Computed values

We ran r2SCAN with half a core hole on an O atom (neighbours Ga at 2.03 Å (which has 5 O), In at 2.09 Å (5 O), In at 2.16 Å (4 O), Zn at 2.21 Å (4 O)) in low-density amorphous InGaZnO4 (4.75 g/cm³) (defect-free, melt-quenched sample 1, broadened by 1 eV, energy scale aligned to the experimental peak of ZnO) (remark: not checked against measurements; a learned potential made the glass) and found that its O K-edge XAS peak cross-section (1st of 4 peaks) is 0.99 Mb, its peak absorption cross section at the oxygen K edge (2nd peak out of 4) is 1.14 Mb, its O K-edge XAS peak height (absolute cross section, 3rd of 4 peaks) is 0.63 Mb and its photoabsorption cross-section σ at O K-edge peak 4 of 4 is 0.44 Mb.